compound & case & functional & r$_{min}$(Sr–Mo) [Å] & deformation energy of the sheet [eV] \\
\hline
one Sr atom on free-standing single-layer 1H-MoS$_2$ with a lone substitutional Re on one Mo position & at the saddle point for penetration through the sheet & r2SCAN+rVV10 & 2.66 & 8.48 \\